Q: What does r2SCAN+rVV10 give for rhombohedral PbPdF6 (space group R-3m, no. 166)?
A: The electron effective mass is 0.69 electron masses.

Q: What does r2SCAN+rVV10 give for rhombohedral Ta3SrBa3NaO12 (space group R-3m, no. 166)?
A: The electron effective mass is 0.83 electron masses.

Task: estimate the LDA result for a sheet of SnO2 (space group P-3m1) (1 layer).
Answer: electron effective mass 0.35 electron masses

Task: estimate the LMBJ result for orthorhombic Sr2GeS4 (space group Fddd, no. 70).
Answer: electron effective mass 0.54 electron masses

Task: estimate the HSE06 result for tetragonal AuKC2 (space group P4_2/mmc, no. 131).
Answer: electron effective mass 0.33 electron masses

Q: What does r²SCAN give for rhombohedral Nb2SrBa2O8 (space group R-3m, no. 166)?
A: The electron effective mass is 0.45 electron masses.

Q: What does r²SCAN give for orthorhombic AlInSe2 (space group Pmn2_1, no. 31)?
A: The electron effective mass is 0.23 electron masses.

Q: What does r2SCAN+D3(BJ) give for an ultrathin sheet of 2H-tin disulfide (5 layers)?
A: The electron effective mass is 0.38 electron masses.

Task: estimate the r²SCAN result for MgCdTe2 (space group Fdd2).
Answer: electron effective mass 0.16 electron masses

Q: What does HSE06 give for an ultrathin sheet of hexagonal molybdenum ditelluride (space group P-6m2, no. 187) (2 layers) (remark: doubtful)?
A: The electron effective mass is 0.46 electron masses.

Q: What does BEEF-vdW give for a sheet of H4NI (space group P4/nmm) (2 layers)?
A: The electron effective mass is 0.43 electron masses.

Task: estimate the rev-vdW-DF2 result for a sheet of Sn4Ge4Se5Te3 (space group Pm) (2 layers) (remark: doubtful: the cells may differ in a second way, such as a distortion that only some of them made, so their differences needn't come from the stated change).
Answer: electron effective mass 0.21 electron masses

Q: What does rVV10 give for a sheet of BSe (space group P-3m1) (3 layers)?
A: The electron effective mass is 0.33 electron masses.

Task: estimate the BLYP result for hexagonal NaRb2P (space group P6_3/mmc, no. 194) (remark: doubtful: the gap is so narrow that the bands may be inverted).
Answer: electron effective mass 0.10 electron masses

Q: What does r2SCAN+D3(BJ) give for an ultrathin sheet of monoclinic NbTeI3 (space group P2/c, no. 13) (2 layers)?
A: The electron effective mass is 0.87 electron masses.

Q: What does rev-vdW-DF2 give for HfZr2Se3S3 (space group Cm) (remark: doubtful)?
A: The electron effective mass is 0.52 electron masses.

Task: estimate the PBEsol result for monoclinic Ti2ScKO6 (space group C2/c, no. 15).
Answer: electron effective mass 1.86 electron masses

Task: estimate the HISS+SOC result for Cs2BaCd2Se4 (space group C2/m).
Answer: electron effective mass 0.26 electron masses

Q: What does r²SCAN give for triclinic Al3Ga2InSb4P2 (space group P1, no. 1)?
A: The electron effective mass is 0.10 electron masses.

Q: What does EV93 give for an ultrathin sheet of rhombohedral AlSiTe (space group R-3m, no. 166) (1 layer)?
A: The electron effective mass is 0.34 electron masses.

Q: What does r2SCAN+D3(BJ)-ATM give for trigonal V2Pd3S8 (space group P-3m1, no. 164)?
A: The electron effective mass is 0.85 electron masses.

Q: What does PBEsol+D3(BJ) give for tetragonal AuAsO4 (space group I-4, no. 82)?
A: The electron effective mass is 2.26 electron masses.

Task: estimate the PBEsol+U result for monoclinic Cr3Rb2CsSe6 (space group Cm, no. 8) (remark: doubtful).
Answer: electron effective mass 0.38 electron masses

Task: estimate the HSE12 result for monoclinic Nb2AlLaO8 (space group P2, no. 3) (remark: doubtful).
Answer: electron effective mass 3.71 electron masses

Q: What does PBEsol give for tetragonal Cd5SeTe4 (space group I-4m2, no. 119)?
A: The electron effective mass is 0.05 electron masses.

Task: estimate the PBEsol result for orthorhombic aluminum arsenate (space group Cmmm, no. 65).
Answer: electron effective mass 0.30 electron masses

Q: What does r2SCAN+D3(BJ) give for monoclinic GaAl3BP5 (space group Cm, no. 8)?
A: The electron effective mass is 0.35 electron masses.

Q: What does TASK give for a sheet of WTe2 (space group P-6m2) (3 layers)?
A: The electron effective mass is 0.29 electron masses.

Q: What does optB88-vdW give for orthorhombic PdCs2H2 (space group Pnnm, no. 58)?
A: The electron effective mass is 0.48 electron masses.

Q: What does TM give for trigonal HfLi2Br6 (space group P-31m, no. 162) (remark: doubtful)?
A: The electron effective mass is 2.48 electron masses.

Task: estimate the r2SCAN+rVV10 result for tetragonal TlLi2ICl2 (space group I-42m, no. 121).
Answer: electron effective mass 0.49 electron masses

Task: estimate the optB86b-vdW result for hexagonal HfK2H6 (space group P-62m, no. 189).
Answer: electron effective mass 1.43 electron masses